Computed values

| Formula | System | Method | Remark | Result |
|---|---|---|---|---|
| wurtzite Al₀.₇₅Sc₀.₂₅N doped with 8.33% B on the cation sites | (0001) film at 0% biaxial strain, one quasi-random Al32Sc12B4N48 cell | r²SCAN | not checked against measurements | longitudinal bulk acoustic wave velocity along the c axis, open circuit 9.37 km s⁻¹ |
| surface ring cyclo[CH₂CH₂CH₂CH₂CH₂] on Si-terminated IrSi(011) (in the setting with b < a < c) | - | r2SCAN+rVV10//rev-vdW-DF2 | the same calculation in rev-vdW-DF2 missed its lab check on binding energies | harmonic free energy of adsorption at 10 Pa and 200 °C 0.60 eV; harmonic free energy of adsorption at 10 Pa and 300 °C 0.83 eV; harmonic free energy of adsorption at 10 Pa and 400 °C 1.06 eV |